First-principles data

Task: estimate the r2SCAN+rVV10 result for the reaction O-H* + CoCp(CO)2 → O-Co(CO)2* + CpH (CoCp(CO)2 = dicarbonyl(cyclopentadienyl)cobalt) on Cu2O(100) with 5.6 bridging OH per nm² (a model of copper's native oxide) (1.43 nm² cell) (remark: its electronic state is in doubt).
Answer: d_TS(H–C) of the bond formed in the reaction 1.35 Å, d_TS(Co–O) of the bond formed in the reaction 1.90 Å, d_TS(O–H) of the bond cleaved in the reaction 1.26 Å and lower bound on the magnitude of the imaginary vibrational frequency at the transition state 1175 1/cm

Task: estimate the r2SCAN+rVV10 result for the reaction N-AlMe(OiPr)* + H → N-Al(OiPr)* + CH4 (ligand's removal by a hydrogen atom; following N-H* + AlMe2(OiPr) → N-AlMe(OiPr)* + CH4; the grafted Al is bonded to one N and one NH2 of the surface) on AlN(10-10) surface with every top-layer Al capped by one NH2 and every top-layer N capped by one H (surface supercell of 0.93 nm²).
Answer: d(H–C) at the TS (bond formed) 1.52 Å, TS bond length of the Al–C bond that is cleaved 2.24 Å and lower bound on the imaginary vibrational wavenumber of the transition state 1020 1/cm

Task: estimate the r2SCAN+rVV10 result for the reaction O-H* + Ru(PhEt)(Et-chd) → O-Ru(Et-chd)(PhEt·H)* (Ru(PhEt)(Et-chd) = (1-ethyl-1,4-cyclohexadiene)(ethylbenzene)ruthenium) on OH/NH-covered β-Si3N4(0001), with 6.0 OH nm⁻² and 6.0 NH nm⁻² (supercell area of 1.50 nm²) (remark: the slab has a lower form).
Answer: d_TS(H–C) of the bond formed in the reaction 1.21 Å, d_TS(Ru–O) of the bond formed in the reaction 3.46 Å, d_TS(O–H) of the bond cleaved in the reaction 1.77 Å and lower bound on the magnitude of the imaginary vibrational frequency at the transition state 139 1/cm

Q: What does r2SCAN+rVV10 give for the reaction Hf-O-H* + LaCp3 → Hf-O-La(C5H5)2* + CpH (next cycle's ligand exchange; following O-H* + HfCl4 → O-HfCl3* + HCl and then O-HfCl3* + H2O → O-HfCl2(OH)* + HCl and then O-HfCl2(OH)* + H2O → O-HfCl(OH)2* + HCl and then O-HfCl(OH)2* + H2O → O-Hf(OH)3* + HCl; the grafted Hf is bonded to one O and one OH of the surface) on hydroxylated α-cristobalite SiO2(101) with 4.9 single silanols per nm² (surface supercell of 1.63 nm²)?
A: The d(H–C) at the TS (bond formed) is 1.34 Å, the d(La–O) at the TS (bond formed) is 2.40 Å, the TS bond length of the O–H bond that is cleaved is 1.33 Å, the TS bond length r(La–C), shortest of 5 bonds broken in the reaction is 2.93 Å, the TS bond length r(La–C), longest of 5 bonds broken in the reaction is 3.03 Å and the lower bound on the imaginary vibrational wavenumber of the transition state is 1073 1/cm.